Computed values

| crystal | symmetry | method | result |
|---|---|---|---|
| Y2CuSn | #11 | DFT-r2SCAN | yttrium 4d occupation number per atom 2.0; mean energy of the filled yttrium 4d states measured from the Fermi level -1.79 eV; copper 3d occupation number per atom 9.7; mean energy of the filled copper 3d states measured from the Fermi level -3.13 eV; tin 5s occupation number per atom 1.4; mean energy of the filled tin 5s states measured from the Fermi level -7.69 eV |
| HoRhIn5 | #123 | DFT-r2SCAN | indium 5p occupation number per atom 2.0; mean energy of the filled indium 5p states measured from the Fermi level -3.44 eV |
| Sr4Au2Bi5 | P2/m | r2SCAN+rVV10 | gold 5d occupation number per atom 9.8; mean energy of the filled gold 5d states measured from the Fermi level -4.50 eV; bismuth 6s occupation number per atom 1.9; mean energy of the filled bismuth 6s states measured from the Fermi level -10.77 eV; bismuth 6p occupation number per atom 3.9; mean energy of the filled bismuth 6p states measured from the Fermi level -2.18 eV |
| Ti2PSe | #160 | DFT-r2SCAN | titanium 3d occupation number per atom 3.0; mean energy of the filled titanium 3d states measured from the Fermi level -2.77 eV; phosphorus 3p occupation number per atom 3.8; mean energy of the filled phosphorus 3p states measured from the Fermi level -4.48 eV; selenium 4p occupation number per atom 4.6; mean energy of the filled selenium 4p states measured from the Fermi level -4.90 eV |
| Y5Ru3 | #12 | DFT-r2SCAN | yttrium 4d occupation number per atom 1.9; mean energy of the filled yttrium 4d states measured from the Fermi level -1.85 eV; ruthenium 4d occupation number per atom 7.6; mean energy of the filled ruthenium 4d states measured from the Fermi level -1.80 eV |
| Ba4Sr2Ca3 | P-1 | DFT-r2SCAN | barium 5p occupation number per atom 6.0; barycentre of the filled part of the Ba 5p band referenced to the valence band edge E_v -14.56 eV |
| Np2VCl8 | #12 | r2SCAN+U+rVV10 | neptunium 6d occupation number per atom 1.7; neptunium 5f occupation number per atom 4.2; barycentre of the filled part of the Np 5f band referenced to the valence band edge E_v -0.33 eV; vanadium 3d occupation number per atom 3.6; barycentre of the filled part of the V 3d band referenced to the valence band edge E_v -1.07 eV; chlorine 3p occupation number per atom 5.4 |
| La2RhAg | #160 | DFT-r2SCAN | silver 4d occupation number per atom 9.8; mean energy of the filled silver 4d states measured from the Fermi level -5.04 eV |
| Ba3IrZn | #11 | r2SCAN+rVV10 | barium 5p occupation number per atom 6.0; mean energy of the filled barium 5p states measured from the Fermi level -14.09 eV; iridium 5d occupation number per atom 8.8; mean energy of the filled iridium 5d states measured from the Fermi level -1.96 eV; zinc 3d occupation number per atom 10; mean energy of the filled zinc 3d states measured from the Fermi level -7.31 eV |
| FeAsTe | #14 | DFT-r2SCAN | tellurium 5s occupation number per atom 1.8; barycentre of the filled part of the Te 5s band referenced to the valence band edge E_v -11.57 eV; tellurium 5p occupation number per atom 4.0; barycentre of the filled part of the Te 5p band referenced to the valence band edge E_v -3.50 eV |
| Sc8Ga2Bi | #12 | DFT-r2SCAN | bismuth 6s occupation number per atom 1.7; mean energy of the filled bismuth 6s states measured from the Fermi level -11.61 eV; bismuth 6p occupation number per atom 3.9; mean energy of the filled bismuth 6p states measured from the Fermi level -3.36 eV |
| Rb2BaP4O12 | #82 | DFT-r2SCAN | rubidium 4p occupation number per atom 6.0; barycentre of the filled part of the Rb 4p band referenced to the valence band edge E_v -7.94 eV; barium 5p occupation number per atom 5.9; barycentre of the filled part of the Ba 5p band referenced to the valence band edge E_v -9.16 eV; phosphorus 3p occupation number per atom 1.2; barycentre of the filled part of the P 3p band referenced to the valence band edge E_v -5.01 eV |